Computed values

Task: estimate the r²SCAN+rVV10 result for Pt₃NiO₈ (R3̄m) (remark: doubtful).
Answer: orientationally averaged effective hole mass (harmonic average) 2.353 m₀

Q: What does HSE06+D3(BJ) give for Ga₂Ge₂TeS (P2/m) (remark: doubtful: the cells may differ in a second way, such as a distortion that only some of them made, so their differences needn't come from the stated change)?
A: The calculated energy band gap is 0.85 eV.